We ran LDA on the (010) surface of hafnium titanate (Pc) (thickness t = 14.8 Å) (remark: doubtful: it includes the strain energy of another functional's geometry) and found that its surface energy σ is 1.92 J m-2.
When the (100) surface of CaSn (Cmcm) (thickness t = 9.6 Å) is calculated with PBE, the surface energy σ is 0.81 J m-2.
When the (110) surface of CoNiSe4 (P2/m) (thickness t = 11.6 Å) is calculated with PET-OMat-S (machine-learned potential), the surface energy σ is 0.31 J m-2.
We ran PBEsol on the (001) surface of MnFe2Ni3 (P2/m) (18.2 Å film) and found that its surface energy σ is 2.53 J m-2.
When the (100) surface of AgInCuSn (Pmn2_1) (thickness t = 4.1 Å) is calculated with PBEsol+D3(BJ) (remark: doubtful: it includes the strain energy of another functional's geometry), the surface energy σ is 1.22 J m-2.
When the (10-10) surface of Zr2VN3 (P-3m1) (thickness t = 5.4 Å) is calculated with PBEsol (remark: doubtful), the surface energy σ is 2.39 J m-2.
We ran r2SCAN on the (11-20) surface of CdZnSe2 (R3m) (thickness t = 4.1 Å) and found that its surface energy σ is 0.29 J m-2.
We ran PBEsol on the (11-20) surface of InAlPAs (R3m) (thickness t = 6.2 Å) (remark: doubtful: it includes the strain energy of another functional's geometry) and found that its surface energy σ is 0.72 J m-2.
When the (100) surface of orthorhombic NiGe (Pnma) (13.3 Å film) is calculated with LDA (remark: doubtful: it includes the strain energy of another functional's geometry), the surface energy σ is 2.22 J m-2.
When the (110) surface of chalcopyrite magnesium silicon nitride (thickness t = 8.2 Å) is calculated with r2SCAN (remark: doubtful: it includes the strain energy of another functional's geometry), the surface energy σ is 2.25 J m-2.
When the (010) surface of TlBS3 (P21/c) (17.6 Å film) is calculated with LDA (remark: doubtful: it includes the strain energy of another functional's geometry), the surface energy σ is 0.14 J m-2.
We ran rigid-ion Morse (force field) on the (110) surface of zinc germanate (I-42d) (thickness t = 10.1 Å) and found that its surface energy σ is 1.32 J m-2.
When the (001) surface of alpha-iron (thickness t = 4.3 Å) is calculated with PBEsol, the surface energy σ is 2.92 J m-2. When Fe (Im-3m) is measured, the mean surface energy is 1.95 J/m² (in ultra high vacuum or helium).
We ran PBEsol on the (11-20) surface of Pb5S4Se (R-3m) (thickness t = 8.4 Å) and found that its surface energy σ is 0.36 J m-2.
We ran PBEsol on the (101) surface of CoNiSi4 (P4/mmm) (thickness t = 6.2 Å) and found that its surface energy σ is 1.50 J m-2.
When the (11-20) surface of InGaNAs (P3m1) (thickness t = 5.4 Å) is calculated with RPBE (remark: doubtful: it includes the strain energy of another functional's geometry), the surface energy σ is -0.08 J m-2.
When the (001) surface of Ti3CuAl2 (P2/m) (thickness t = 20.4 Å) is calculated with PBEsol (remark: doubtful: it includes the strain energy of another functional's geometry), the surface energy σ is 2.05 J m-2.
We ran EAM (force field) on the (010) surface of copper dialuminide (Cmmm) (thickness t = 11.6 Å) and found that its surface energy σ is 1.30 J m-2.
We ran PET-OMAD-S (machine-learned potential) on the (010) surface of W2GeSi3 (Amm2) (thickness t = 6.9 Å) and found that its surface energy σ is 2.12 J m-2.
When the (100) surface of Cu2Sb-type manganese aluminum germanide (thickness t = 5.8 Å) is calculated with PBEsol, the surface energy σ is 1.71 J m-2.
When the (110) surface of HfTi2N3 (I4/mmm) (thickness t = 8.7 Å) is calculated with PBEsol, the surface energy σ is 1.57 J m-2.
When the (11-20) surface of AgCuAl3 (P3m1) (thickness t = 6.3 Å) is calculated with LDA (remark: doubtful: it includes the strain energy of another functional's geometry), the surface energy σ is 1.09 J m-2.
When the (010) surface of BaSrZn2O2S2 (Amm2) (thickness t = 5.8 Å) is calculated with r2SCAN, the surface energy σ is 0.82 J m-2.
We ran EAM (force field) on the (001) surface of NiAu (C2/m) (thickness t = 17.1 Å) and found that its surface energy σ is 1.33 J m-2.